Calculated properties

| Crystal | Space group | System | Theory | net Bader charge on Zr in the ground state [e] | Δq$_{Bader}$(Zr) relative to the pristine bulk [e] |
|---|---|---|---|---|---|
| monoclinic ZrO2 | P21/c | interstitial C, charge +2, atom: Zr with 7 O at 2.03 to 2.28 Å and 1 C at 2.64 Å, 2.6 Å from the defect | DFT (r2SCAN) | 2.62 | -0.04 |